Within RPBE//r2SCAN+rVV10, the reaction Cu(dmap)2 → C10H23CuN2O2* + H* (by C-H scission; Cu(dmap)2 = bis(1-dimethylamino-2-propoxo)copper) on clean Cu(111) (lateral cell area: 1.48 nm²) (remark: not checked against measurements) is found to have a reaction energy (from the separated reactants to the adsorbed products, with the surface annealed) of 0.32 eV.
Tetrakis(dimethylamido)hafnium adsorbed on a full inhibitor layer of aniline (bound by aniline + OH* → C6H6N* + H2O; 4.9 per nm²), less one molecule per cell, on wurtzite-phase ZnO(0001) hydroxylated to a coverage of 5.6 bridge-bonded OH per nm² (lateral cell area: 1.44 nm²) was studied in HSE06-D3(BJ)//r2SCAN+rVV10 (remark: not checked against measurements; the polar slab has an unscreened field), where its molecular adsorption energy (negative if bound) equals -0.75 eV.
Within transition-state theory on r2SCAN+rVV10, the reaction MoO2Cl2 → MoO2Cl* + Cl* at a full inhibitor layer of aniline (bound by aniline → C6H6N* + H*; 1.7 per nm²), less one molecule per cell, on bare amorphous HfO2 (1.19 nm² cell, gas at 10 Pa) (remark: not checked against measurements; an upper limit; one patch of a glass that a learned potential made; the reference layer relaxed to a lower form; with estimated vibrations) is found to have a log10 of the reaction probability per collision (400 °C) of 0.0.
Tris(cyclopentadienyl)lanthanum adsorbed on a full inhibitor layer of aniline (bound by aniline → C6H6N* + ½ H2; 4.5 per nm²), less one molecule per cell, on clean TiN(100) (lateral cell area: 1.78 nm²) was studied in transition-state theory on rev-vdW-DF2//r2SCAN+rVV10 (remark: not checked against measurements; with estimated vibrations), where its Arrhenius activation energy of molecular desorption (250 °C) equals 0.74 eV, its log10 of the rate constant of molecular desorption in s⁻¹ (150 °C) equals 8.7, its log10 of the rate constant of molecular desorption in s⁻¹ (250 °C) equals 10.4 and its log10 of the rate constant of molecular desorption in s⁻¹ (350 °C) equals 11.6.
Within transition-state theory on rev-vdW-DF2//r2SCAN+rVV10, the reaction [C6H5N]H* + ZnEt2 → [C6H5N]ZnEt* + C2H6 (ZnEt2 = diethylzinc) at a full inhibitor layer of aniline (bound by aniline + OH* → C6H6N* + H2O; 4.5 per nm²), less one molecule per cell, on a-Al2O3 with a surface OH coverage of 7.2 per nm² (1.11 nm² surface unit cell, gas-phase pressure of 10 Pa) (remark: not checked against measurements; an unconfirmed saddle; crowded by its periodic images; one patch of a glass that a learned potential made; the slab has a lower form; with estimated vibrations) is found to have a log10 of the rate constant of the reaction from the adsorbed state in s⁻¹ (250 °C) of -2.9.
The reaction Co(C5H5)* + H2 → CoH* + CpH on product state of O-H* + CoCp2 → O-Co(C5H5)* + CpH on a-SiO2 at 4.1 OH nm⁻² (lateral cell area: 1.45 nm²) was studied in r2SCAN+rVV10 (remark: not checked against measurements; a spin crossing wasn't calculated; one patch of a glass that a learned potential made; the precursor's own reaction is doubtful; the slab has a lower form), where its activation barrier (from the adsorbed state) equals 0.77 eV and its transition-state energy (relative to the separated reactants) equals 0.27 eV.
The reaction HfCl4 → HfCl3* + Cl* at a full inhibitor layer of (dimethylamino)trimethylsilane (bound by SiMe3(NMe2) → SiC5H14N* + ½ H2; 2.2 per nm²), less one molecule per cell, on clean Ru(10-10) (lateral cell area: 0.92 nm²) was studied in r2SCAN+rVV10 (remark: r2SCAN+rVV10's magnetism here may be an artefact), where its reacting Hf-Cl distance at the transition state equals 3.14 Å, its reacting Hf-Ru distance at the transition state equals 2.73 Å and its reacting Cl-Ru distance at the transition state equals 2.44 Å.
Within rev-vdW-DF2//r2SCAN+rVV10, the reaction O-H* + HfCp(NMe2)3 → O-Hf(NMe2)3* + CpH (HfCp(NMe2)3 = (cyclopentadienyl)tris(dimethylamido)hafnium) on (OH + H)/Si(100)-(2×1) (1 OH and 1 H per dimer, all OH on the same side of the row) (lateral cell area: 1.18 nm²) (remark: not checked against measurements) is found to have a reaction energy (from the separated reactants to the adsorbed products) of -0.60 eV, a reaction energy (from the separated reactants to the separated products) of -0.68 eV, a reaction energy (from the separated reactants to the separated products, with the surface annealed) of -0.77 eV and a desorption energy of the gaseous product of -0.08 eV.